Calculated properties

B1 silver monochloride | HSE06+D3 (remark: of the electrons alone, at long wavelengths) | refractive index 2.07 | double refraction 0.000; vs expt.: refractive index = 2.06 (halite structure, at 589 nm)